Relaxed structures from a DFT study of Cu on Zn's site next to N on O's site in ZnO (P63mc)

They can include metastable forms, forms that only their symmetry keeps from distorting, and reference structures, such as a clean host or a free molecule. Many lattices were held, and may come from another functional. Learned potentials proposed many of the starting structures, and made any amorphous part.

A supercell with the defect (1 Cu, 1 N, 35 O and 35 Zn atoms, charge -1, net moment 1 μB), relaxed in r2SCAN:
72
Lattice="1.6177 -8.4059 -5.2115 -1.6177 8.4059 -5.2115 9.7063 0 -5.2115" pbc="T T T"
O 8.077 -0.947 -13.647
Zn 9.707 -1.865 -13.024
Zn 8.069 0.921 -13.018
O 6.474 -1.872 -11.051
O 8.089 6.542 -11.052
O 8.096 -4.671 -11.041
O 9.706 -1.866 -11.046
O 4.855 0.936 -11.043
O 8.079 0.925 -11.038
O 6.472 3.735 -11.039
Zn 6.469 -3.744 -10.433
Zn 9.723 -3.735 -10.404
Zn 1.623 -0.926 -10.436
Zn 4.849 -0.936 -10.437
Zn 8.087 -0.942 -10.413
Zn 3.232 1.887 -10.407
Zn 6.465 1.871 -10.411
Zn 4.838 4.664 -10.405
Zn 8.093 4.67 -10.432
O 3.233 -3.726 -8.483
O 6.467 -3.731 -8.454
O 1.608 -0.928 -8.457
O 4.869 -0.941 -8.458
N 1.617 4.665 -8.508
O 8.094 4.679 -8.453
O 8.08 -6.534 -8.436
O 9.672 -3.741 -8.433
O 8.094 -0.936 -8.436
O -0.031 1.837 -8.433
O 3.261 1.835 -8.435
O 6.488 1.861 -8.434
O 4.888 4.655 -8.434
Zn 0.052 3.762 -7.867
Zn 3.181 3.761 -7.867
Zn 1.614 6.474 -7.874
Zn 6.454 -7.458 -7.808
Zn 1.627 -4.657 -7.821
Zn 4.841 -4.657 -7.825
Zn 8.074 -4.67 -7.803
Zn 3.234 -1.862 -7.834
Zn 6.476 -1.873 -7.809
Zn 9.727 -1.876 -7.823
Zn 1.615 0.948 -7.824
Zn 4.868 0.921 -7.808
Zn 8.107 0.932 -7.806
Zn 6.491 3.731 -7.805
Zn 4.828 6.52 -7.822
O 1.577 -4.692 -5.865
O 4.895 -4.691 -5.87
O 3.236 -1.812 -5.879
O 3.248 3.727 -5.85
O 1.617 6.554 -5.854
O 3.235 -7.46 -5.835
O 6.473 -1.871 -5.832
O 1.612 0.939 -5.844
O 4.87 0.934 -5.832
O 8.092 0.923 -5.83
O -0.013 3.729 -5.85
Zn 1.618 4.671 -5.264
Zn 1.62 -6.521 -5.193
Cu 3.235 -3.73 -5.177
Zn 1.63 -0.937 -5.205
Zn 4.843 -0.945 -5.2
Zn 8.089 -0.94 -5.201
Zn -0.004 1.872 -5.223
Zn 3.238 1.865 -5.23
Zn 6.481 1.87 -5.203
O 1.606 -0.896 -3.23
O 4.861 -0.901 -3.226
O -0.002 1.878 -3.243
O 3.23 1.88 -3.249
Zn 1.618 0.954 -2.601

A supercell with the defect (1 Cu, 1 N, 35 O and 35 Zn atoms, charge -1, net moment 1 μB), relaxed in HSE06:
72
Lattice="1.6177 -8.4059 -5.2115 -1.6177 8.4059 -5.2115 9.7063 0 -5.2115" pbc="T T T"
O 8.081 -0.944 -13.647
Zn 9.709 -1.865 -13.026
Zn 8.068 0.925 -13.02
O 8.09 6.542 -11.051
O 8.095 -4.671 -11.042
O 6.477 -1.87 -11.049
O 9.71 -1.866 -11.046
O 4.853 0.936 -11.041
O 8.078 0.926 -11.039
O 6.471 3.735 -11.04
Zn 6.47 -3.742 -10.434
Zn 9.723 -3.737 -10.408
Zn 1.624 -0.927 -10.436
Zn 4.852 -0.936 -10.435
Zn 8.091 -0.941 -10.415
Zn 3.231 1.886 -10.407
Zn 6.465 1.87 -10.413
Zn 4.839 4.664 -10.407
Zn 8.092 4.671 -10.433
O 3.234 -3.727 -8.478
O 6.468 -3.731 -8.453
O 1.611 -0.929 -8.456
O 4.871 -0.939 -8.454
N 1.617 4.666 -8.513
O 8.092 4.679 -8.453
O 8.076 -6.534 -8.436
O 9.671 -3.74 -8.435
O 8.095 -0.937 -8.436
O -0.032 1.838 -8.436
O 3.258 1.836 -8.435
O 6.484 1.861 -8.434
O 4.889 4.658 -8.434
Zn 0.053 3.764 -7.866
Zn 3.18 3.763 -7.864
Zn 1.617 6.473 -7.869
Zn 6.453 -7.46 -7.808
Zn 1.624 -4.661 -7.828
Zn 4.843 -4.659 -7.829
Zn 8.075 -4.669 -7.806
Zn 3.236 -1.861 -7.834
Zn 6.477 -1.873 -7.811
Zn 9.729 -1.876 -7.824
Zn 1.613 0.948 -7.827
Zn 4.865 0.923 -7.807
Zn 8.103 0.931 -7.809
Zn 6.488 3.731 -7.808
Zn 4.833 6.522 -7.822
O 1.577 -4.692 -5.87
O 4.895 -4.691 -5.871
O 3.239 -1.815 -5.876
O 3.232 -7.46 -5.834
O 6.475 -1.87 -5.831
O 1.611 0.938 -5.845
O 4.866 0.934 -5.83
O 8.088 0.925 -5.832
O -0.015 3.729 -5.844
O 3.248 3.728 -5.843
O 1.619 6.554 -5.845
Zn 1.617 4.671 -5.264
Zn 1.616 -6.521 -5.198
Cu 3.235 -3.733 -5.173
Zn 1.633 -0.936 -5.205
Zn 4.845 -0.944 -5.198
Zn 8.091 -0.939 -5.202
Zn -0.004 1.872 -5.226
Zn 3.235 1.866 -5.229
Zn 6.476 1.87 -5.203
O 1.608 -0.897 -3.23
O 4.865 -0.902 -3.224
O -0.005 1.874 -3.243
O 3.228 1.877 -3.246
Zn 1.616 0.951 -2.602

A supercell with the defect (1 Cu, 1 N, 35 O and 35 Zn atoms, charge -1, net moment 1 μB), relaxed in PBEsol:
72
Lattice="1.6177 -8.4059 -5.2115 -1.6177 8.4059 -5.2115 9.7063 0 -5.2115" pbc="T T T"
O 8.077 -0.947 -13.648
Zn 9.707 -1.864 -13.024
Zn 8.069 0.922 -13.016
O 6.473 -1.871 -11.053
O 8.089 6.541 -11.052
O 8.095 -4.67 -11.042
O 9.706 -1.865 -11.047
O 4.854 0.935 -11.045
O 8.08 0.927 -11.038
O 6.473 3.736 -11.039
Zn 6.467 -3.744 -10.434
Zn 9.723 -3.734 -10.403
Zn 1.625 -0.929 -10.438
Zn 4.847 -0.937 -10.44
Zn 8.087 -0.941 -10.414
Zn 3.232 1.888 -10.406
Zn 6.464 1.871 -10.412
Zn 4.839 4.667 -10.405
Zn 8.094 4.67 -10.429
O 3.233 -3.726 -8.482
O 6.465 -3.732 -8.455
O 1.608 -0.929 -8.46
O 4.869 -0.94 -8.461
N 1.614 4.659 -8.507
O 8.08 -6.534 -8.436
O 9.672 -3.742 -8.432
O 8.093 -0.936 -8.437
O -0.03 1.836 -8.433
O 3.26 1.834 -8.435
O 6.486 1.861 -8.435
O 4.885 4.654 -8.434
O 8.096 4.678 -8.45
Zn 0.051 3.76 -7.867
Zn 3.179 3.758 -7.87
Zn 1.613 6.47 -7.884
Zn 6.454 -7.46 -7.81
Zn 1.629 -4.656 -7.811
Zn 4.84 -4.657 -7.819
Zn 8.072 -4.669 -7.803
Zn 3.235 -1.861 -7.834
Zn 6.475 -1.873 -7.812
Zn 9.726 -1.877 -7.822
Zn 1.616 0.946 -7.822
Zn 4.868 0.92 -7.806
Zn 8.106 0.932 -7.807
Zn 6.49 3.731 -7.805
Zn 4.83 6.519 -7.823
O 1.583 -4.687 -5.853
O 4.893 -4.688 -5.863
O 3.237 -1.808 -5.881
O -0.013 3.73 -5.852
O 3.246 3.728 -5.855
O 1.617 6.549 -5.865
O 3.236 -7.462 -5.835
O 6.475 -1.87 -5.834
O 1.611 0.941 -5.843
O 4.871 0.937 -5.831
O 8.093 0.926 -5.831
Zn 1.617 4.669 -5.261
Zn 1.623 -6.52 -5.193
Cu 3.237 -3.724 -5.175
Zn 1.63 -0.937 -5.207
Zn 4.844 -0.944 -5.202
Zn 8.09 -0.938 -5.202
Zn -0.003 1.874 -5.219
Zn 3.238 1.866 -5.229
Zn 6.482 1.871 -5.201
O 1.606 -0.899 -3.232
O 4.86 -0.905 -3.228
O -0.001 1.88 -3.239
O 3.229 1.88 -3.248
Zn 1.618 0.951 -2.601

A supercell with the defect (1 Cu, 1 N, 35 O and 35 Zn atoms, charge -1, net moment 1 μB), relaxed in RPBE:
72
Lattice="1.6177 -8.4059 -5.2115 -1.6177 8.4059 -5.2115 9.7063 0 -5.2115" pbc="T T T"
O 8.073 -0.95 -13.644
Zn 9.707 -1.863 -13.023
Zn 8.062 0.918 -13.012
O 6.474 -1.872 -11.051
O 8.089 6.542 -11.052
O 8.098 -4.669 -11.038
O 9.707 -1.865 -11.044
O 4.851 0.937 -11.041
O 8.077 0.926 -11.033
O 6.47 3.737 -11.035
Zn 6.468 -3.745 -10.436
Zn 9.727 -3.733 -10.4
Zn 1.625 -0.928 -10.441
Zn 4.848 -0.937 -10.442
Zn 8.087 -0.943 -10.41
Zn 3.231 1.891 -10.402
Zn 6.462 1.872 -10.407
Zn 4.835 4.666 -10.401
Zn 8.094 4.671 -10.432
O 3.232 -3.722 -8.494
O 6.464 -3.731 -8.457
O 1.607 -0.926 -8.462
O 4.872 -0.941 -8.462
N 1.614 4.658 -8.513
O 8.096 4.681 -8.453
O 8.076 -6.535 -8.432
O 9.67 -3.746 -8.428
O 8.096 -0.938 -8.432
O -0.036 1.834 -8.428
O 3.265 1.832 -8.429
O 6.49 1.859 -8.43
O 4.887 4.648 -8.429
Zn 0.052 3.759 -7.873
Zn 3.178 3.758 -7.874
Zn 1.613 6.468 -7.886
Zn 6.448 -7.455 -7.806
Zn 1.632 -4.654 -7.82
Zn 4.836 -4.653 -7.828
Zn 8.067 -4.67 -7.799
Zn 3.234 -1.858 -7.842
Zn 6.477 -1.874 -7.808
Zn 9.731 -1.879 -7.823
Zn 1.614 0.948 -7.824
Zn 4.874 0.917 -7.802
Zn 8.111 0.93 -7.803
Zn 6.497 3.729 -7.802
Zn 4.825 6.515 -7.822
O 1.581 -4.689 -5.863
O 4.894 -4.689 -5.871
O 3.237 -1.807 -5.887
O -0.016 3.729 -5.858
O 3.248 3.725 -5.859
O 1.616 6.552 -5.868
O 3.236 -7.459 -5.832
O 6.475 -1.87 -5.83
O 1.61 0.938 -5.844
O 4.875 0.934 -5.827
O 8.096 0.924 -5.827
Zn 1.617 4.669 -5.275
Zn 1.623 -6.518 -5.189
Cu 3.237 -3.722 -5.186
Zn 1.631 -0.938 -5.204
Zn 4.844 -0.947 -5.197
Zn 8.091 -0.939 -5.198
Zn -0.004 1.873 -5.223
Zn 3.239 1.862 -5.235
Zn 6.485 1.872 -5.198
O 3.228 1.884 -3.252
O 1.609 -0.894 -3.228
O 4.857 -0.901 -3.223
O -0.001 1.881 -3.242
Zn 1.619 0.957 -2.598
